PBEsol gives In4GaP3As2 in R3m a formation energy per atom of -0.19 eV per atom.

CHGNet 0.3.0 (machine-learned potential) predicts that rhombohedral ordered CdSe0.5Te0.5 in R3m has a cell volume per atom of 32.9 Å3/atom.

PBE+U gives NaCdCrF6 in P-31c a formation energy per atom of -2.88 eV per atom.

WC gives L10 iron palladium (spin polarization neglected) (remark: doubtful: it includes the strain energy of another functional's geometry) an energy difference E − E(FM start) of 719.2 meV per Fe atom.

PBEsol gives cubic Mo3Ni in Pm-3m (cell parameters taken from Fe3Ni) a largest atomic spin magnetic moment of 0.000 Bohr magnetons, a Poisson's ratio (Hill) of 0.364, a longitudinal wave speed c_L in a polycrystal of 8.870 km s⁻¹, a transverse wave speed c_T in a polycrystalline solid of 4.105 km s⁻¹ and a θ_D from elastic constants of 627.9 K.

PET-OMat-S (machine-learned potential) predicts that tetragonal AsNi2SbZn2 in P4mm has a C44 of 46.15 GPa.

PET-OMat-S (machine-learned potential) gives cubic LiMgPtSn in F-43m an isotropic shear modulus μ (Hill approximation) of 34.83 GPa, a modulus of elasticity (Hill average) of 91.77 GPa, a C11 of 100.9 GPa, a C12 of 75.05 GPa, a C44 of 65.89 GPa and a Poisson's ratio (Hill) of 0.317.

r2SCAN gives MgCeLuGe2 in Cmmm a DOS near E_F (about ±0.2 eV) of 0.814 states/eV per atom, a spin polarization near the Fermi level of 63.41 % and a largest atomic spin magnetic moment of 0.753 Bohr magnetons.

PBE gives orthorhombic Ag4Fe7Ho2In12 in Cmmm a length of lattice vector a of 12.41 angstrom, a b-axis length of 18.90 angstrom and a c-axis length of 4.406 angstrom.

PBE gives tetragonal ordered PbS0.8Se0.2 in I4/mmm a computed electronic band gap of 0.52 eV.

PBEsol gives monoclinic Al3AsSb2 in Cm a cell volume per atom of 27.1 Å3/atom.

PBEsol gives orthorhombic CCd2Na2Te in Pmm2 (cell parameters taken from Na2Zn2CTe) an average nearest-neighbor distance of 2.420 angstrom and an average Cd-site bond length (first coordination sphere) of 2.003 angstrom.